DFT results

At the EAM (force field) level, Ag5Cu3 (space group I4mm) shows an elastic constant C44 of 57.21 GPa, a Poisson's ratio (Hill average) of 0.357, a longitudinal speed of sound in a polycrystal of 4.274 km/s, a transverse speed of sound in a polycrystal of 2.014 km/s and an elastic Debye temperature of 272.9 K.

At the MACE-MPA-0 (machine-learned potential) level, Fe6CGe2 (space group P-62m) shows an elastic constant C44 of 96.95 GPa, a Poisson's ratio (Hill average) of 0.316, a longitudinal speed of sound in a polycrystal of 5.556 km/s, a transverse speed of sound in a polycrystal of 2.880 km/s and an elastic Debye temperature of 432.0 K.

According to SevenNet-0+D3(BJ) (machine-learned potential), ordered Mg0.2Hg0.8S (space group P3m1) (P3m1 order with 20% unlike pairs) has an elastic constant C44 of 9.36 GPa, a Poisson's ratio (Hill average) of 0.405, a longitudinal speed of sound in a polycrystal of 3.240 km/s, a transverse speed of sound in a polycrystal of 1.298 km/s and an elastic Debye temperature of 149.2 K.

According to SevenNet-0 (machine-learned potential), La2MnRu3As4 (space group P-4m2) has an elastic constant C44 of 18.38 GPa, a Poisson's ratio (Hill average) of 0.414, a longitudinal speed of sound in a polycrystal of 3.984 km/s, a transverse speed of sound in a polycrystal of 1.528 km/s and an elastic Debye temperature of 193.1 K.

At the DFT (PBEsol) level, L12 ZrIr3 (space group Pm-3m) (at 2 GPa) shows an elastic constant C44 of 226.1 GPa, a Poisson's ratio (Hill average) of 0.268, a longitudinal speed of sound in a polycrystal of 5.415 km/s, a transverse speed of sound in a polycrystal of 3.050 km/s and an elastic Debye temperature of 408.5 K.

At the EAM (force field) level, MgPdAu6 (space group I4/mmm) shows an elastic constant C44 of 45.21 GPa, a Poisson's ratio (Hill average) of 0.409, a longitudinal speed of sound in a polycrystal of 3.382 km/s, a transverse speed of sound in a polycrystal of 1.326 km/s and an elastic Debye temperature of 173.9 K.

According to SevenNet-l3i5 (machine-learned potential), Pb5S3SeTe (space group R3m) has an elastic constant C44 of 34.46 GPa, a Poisson's ratio (Hill average) of 0.293, a longitudinal speed of sound in a polycrystal of 3.200 km/s, a transverse speed of sound in a polycrystal of 1.732 km/s and an elastic Debye temperature of 186.8 K.

According to SevenNet-l3i5 (machine-learned potential), Ru2MoCrN4 (space group P-6m2) has an elastic constant C44 of 59.53 GPa and a Poisson's ratio (Hill average) of 0.395.

According to SG4, ZnIn2GeAs4 (space group I-42m) has an elastic constant C44 of 39.68 GPa, a Poisson's ratio (Hill average) of 0.292, a longitudinal speed of sound in a polycrystal of 4.283 km/s, a transverse speed of sound in a polycrystal of 2.320 km/s and an elastic Debye temperature of 263.1 K.

According to SevenNet-l3i5 (machine-learned potential), Ti3Ag3Pd2 (space group R-3m) has an elastic constant C44 of 28.93 GPa, a Poisson's ratio (Hill average) of 0.381, a longitudinal speed of sound in a polycrystal of 4.651 km/s, a transverse speed of sound in a polycrystal of 2.038 km/s and an elastic Debye temperature of 267.3 K.

At the DFT (PBEsol) level, CsCrS2O8 (space group P-3) shows an elastic constant C44 of 23.45 GPa, a largest spin moment on one atom of 2.766 μB, a magnetocrystalline anisotropy (positive for an easy axis) of 0.003 meV/atom, a magnetocrystalline anisotropy per volume (positive for an easy axis) of 0.033 MJ/m³, an orbital moment of the most magnetic element of -0.040 μB and a Poisson's ratio (Hill average) of 0.188.

At the PET-OMat-S (machine-learned potential) level, BaAg2SbSi (space group I4mm) shows an elastic constant C44 of 33.36 GPa, a Poisson's ratio (Hill average) of 0.281, a longitudinal speed of sound in a polycrystal of 3.676 km/s, a transverse speed of sound in a polycrystal of 2.028 km/s and an elastic Debye temperature of 230.4 K.

At the DFT (PBEsol) level, Ni7Sb (space group Fm-3m) shows an elastic constant C44 of 110.6 GPa, a largest spin moment on one atom of 0.499 μB, a Poisson's ratio (Hill average) of 0.333, a longitudinal speed of sound in a polycrystal of 5.673 km/s, a transverse speed of sound in a polycrystal of 2.840 km/s and an elastic Debye temperature of 421.0 K.

According to Stillinger-Weber (force field), Hg5S2Te3 (space group I-4m2) has an elastic constant C44 of 20.93 GPa, a Poisson's ratio (Hill average) of 0.352, a longitudinal speed of sound in a polycrystal of 2.983 km/s, a transverse speed of sound in a polycrystal of 1.425 km/s and an elastic Debye temperature of 153.6 K.

According to PET-OMAD-S (machine-learned potential), Na2Hg2AsP (space group P-4m2) has an elastic constant C44 of 19.05 GPa, a Poisson's ratio (Hill average) of 0.295, a longitudinal speed of sound in a polycrystal of 3.254 km/s, a transverse speed of sound in a polycrystal of 1.756 km/s and an elastic Debye temperature of 207.3 K.

According to DFT (PBEsol), MgCdMn2Te4 (space group R3m) (remark: not the ground state) has an elastic constant C44 of 10.11 GPa, a largest spin moment on one atom of 4.436 μB, a Poisson's ratio (Hill average) of 0.369, a longitudinal speed of sound in a polycrystal of 3.376 km/s, a transverse speed of sound in a polycrystal of 1.540 km/s and an elastic Debye temperature of 162.5 K.